[AM05] ordered Mg0.6Zn0.4S0.6Se0.4 in R3m, under an applied pressure of 1 GPa: calculated electronic band gap = 2.10 eV